{"formula": "intermetallic BaCo2Ga5", "sg": "Immm", "case": "(1 0 0)-oriented surface, 8.1 Å thick film", "xc": "DFT (PBEsol)", "remark": "doubtful", "density of states N(E) averaged over approximately E_F ± 0.2 eV [states/eV per atom]": 0.626}
{"formula": "A15 Nb3Sn", "sg": "Pm-3n", "xc": "DFT-LDA", "density of states N(E) averaged over approximately E_F ± 0.4 eV [states/eV per atom]": 1.195}
{"formula": "intermetallic RuCo2PtAl4", "sg": "R-3m", "xc": "MACE-MPA-0 (machine-learned potential)", "heat of formation [eV per atom]": -0.71}
{"formula": "intermetallic HfAu5", "sg": "C2/m", "case": "(1 0 0)-oriented surface, 17.6 Å thick film", "xc": "MACE-MPA-0 (machine-learned potential)", "surface energy per unit area [J m-2]": 0.91}